Q: What does r2SCAN with half a core hole give for the O atom (of those within 4 Å) whose 1s level changes most at an O vacancy (charge 0) in amorphous In-Ga-Zn oxide (In:Ga:Zn = 2:1:2) (remark: such values missed their lab check; a learned potential made the glass; some sites may ionize in a larger cell; some sites include a lasting rearrangement of the glass)?
A: The shift of the centroid of the O K-edge absorption (relative to the same atom without the defect, mean over the 3 sites where it's bonded to 1 In and 2 Ga) is -0.15 eV.

Task: estimate the LAK with a full core hole on r2SCAN geometries result for the O atom (of those within 4 Å) whose 1s level changes most at an O vacancy (charge +2) in a-InGaZnO (In:Ga:Zn = 3:2:1) (remark: such values missed their lab check; a learned potential made the glass; some sites aren't minima in HSE06; some sites include a lasting rearrangement of the glass).
Answer: shift of the centroid of the O K-edge absorption (relative to the same atom without the defect, mean over 36 sites) -0.09 eV, shift of the centroid of the O K-edge absorption (relative to the same atom without the defect, lowest of 36 sites) -0.52 eV, shift of the centroid of the O K-edge absorption (relative to the same atom without the defect, highest of 36 sites) 0.43 eV, scatter (1σ) of the shift of the centroid of the O K-edge absorption (over 36 sites) 0.22 eV, shift of the centroid of the O K-edge absorption (relative to the same atom without the defect, mean over the 4 sites where it's bonded to 2 In and 1 Ga) -0.04 eV and shift of the centroid of the O K-edge absorption (relative to the same atom without the defect, mean over the 5 sites where it's bonded to 2 In, 1 Ga and 1 Zn) -0.10 eV

Q: What does r2SCAN with half a core hole give for a hydroxyl's O at interstitial H (charge +1) in amorphous In-Ga oxide (In:Ga = 1:2) (remark: such values missed their lab check; a learned potential made the glass; some sites aren't minima in HSE06; some sites include a lasting rearrangement of the glass)?
A: The shift of the centroid of the O K-edge absorption (relative to the same atom without the defect, mean over 32 sites) is 1.38 eV, the shift of the centroid of the O K-edge absorption (relative to the same atom without the defect, lowest of 32 sites) is 0.86 eV, the shift of the centroid of the O K-edge absorption (relative to the same atom without the defect, highest of 32 sites) is 1.86 eV, the scatter (1σ) of the shift of the centroid of the O K-edge absorption (over 32 sites) is 0.25 eV, the shift of the centroid of the O K-edge absorption (relative to the same atom without the defect, mean over the 7 sites where it's bonded to 2 Ga) is 1.34 eV and the shift of the centroid of the O K-edge absorption (relative to the same atom without the defect, mean over the 7 sites where it's bonded to 2 In and 1 Ga) is 1.36 eV.

Task: estimate the r2SCAN with half a core hole result for a hydroxyl's O at interstitial H (charge +1) in amorphous InGaZnO$_{4}$ with a low mass density of 5.24 g cm⁻³ (remark: such values missed their lab check; a learned potential made the glass; some sites aren't minima in HSE06; some sites include a lasting rearrangement of the glass).
Answer: shift of the centroid of the O K-edge absorption (relative to the same atom without the defect, mean over the 3 sites where it's bonded to 3 Zn) 1.55 eV